{"formula": "trigonal Mn₃Co₆In₂Sb", "sg": "P3̄m1, No. 164", "xc": "PBE", "remark": "doubtful: the average over energy may be far from the value at the Fermi level itself, and can even change the other way", "spin polarization around the Fermi energy [%]": 33.98}
{"formula": "trigonal PbSi₃C₄", "sg": "P3m1, No. 156", "xc": "PBE", "remark": "doubtful", "static relative permittivity": 12.9}
{"formula": "BaSrIrO4", "sg": "I4mm", "case": "+3% shear strain between [110] and [001]", "xc": "MACE-MPA-0 (machine-learned potential)", "energy relative to the unstrained structure [meV per atom]": 1.768, "shearing stress (τ) [GPa]": 1.252}
{"formula": "trigonal Sc₂AlN₃", "sg": "P3̄m1, No. 164", "case": "+3% uniaxial strain along [1-100]", "xc": "PBEsol", "energy relative to the unstrained structure [meV per atom]": 10.05, "uniaxial stress (tension positive) [GPa]": 10.31}
{"formula": "cubic Cd₃PbSe₄", "sg": "Pm3̄m, No. 221", "xc": "PET-OMat-S (machine-learned potential)", "formation energy per atom [eV atom⁻¹]": -0.47}
{"formula": "cubic LiCaTiH₆", "sg": "F4̄3m, No. 216", "xc": "PBE", "average volume per atom [Å³ per atom]": 11.6}
{"formula": "tetragonal Sr₂HfRuO₆", "sg": "P4/mcc, No. 124", "xc": "LDA", "density [g/cm3]": 7.397, "mean NN distance [Å]": 2.096, "cell length a [Å]": 5.588, "c-axis lattice parameter [Å]": 7.919}
{"formula": "trigonal Ti₃Mo₂Cu₅", "sg": "P3m1, No. 156", "case": "at 10 GPa", "xc": "r2SCAN", "cell length a [Å]": 2.646, "c-axis lattice parameter [Å]": 22.01, "density [g/cm3]": 8.127, "mean NN distance [Å]": 2.577}
{"formula": "tetragonal TaRu", "case": "+1.2% uniaxial strain along [100]", "xc": "PBE", "density of states within about 0.2 eV of the Fermi energy [states/eV per atom]": 1.021, "average Fermi velocity [10⁵ m/s]": 4.678, "energy relative to the unstrained structure [meV per atom]": 1.400, "uniaxial stress (tension positive) [GPa]": 2.529}
{"formula": "rhombohedral HfSiC₂", "sg": "R3m, No. 160", "xc": "PBEsol", "remark": "without LO-TO splitting", "highest optical phonon frequency at Γ [cm⁻¹]": 776}
{"formula": "orthorhombic K₂AuAs", "sg": "Cmcm, No. 63", "case": "+1% biaxial strain in the (001) plane", "xc": "HSE06@PBE", "theoretical minimum direct energy gap [eV]": 1.602}
{"formula": "cubic Li₈S₃O", "sg": "Pm3̄m, No. 221", "xc": "revPBE", "theoretical minimum direct energy gap [eV]": 3.140}